{"compound": "silicon dangling bond with three silicon neighbors after chlorine addition, close to the interface of Al2O3 with Si(001)", "system": "0.6 Å deep in Si, interface 2, bottom Si(001)/Al2O3 interface", "method": "HISS", "remark": "one site in one model; shallow levels aren't counted; a lower structure may be missing", "q for all EF within the Si band gap [e]": 0.00}
{"compound": "interstitial Na near the interface of Si4O5N2 on Si(001)", "system": "1.4 Å into the amorphous Si4O5N2 from interface 2, bonded to 6 O at charge +1", "method": "r2SCAN", "remark": "one site in one model; shallow levels aren't counted", "q for all EF within the Si band gap [e]": 1}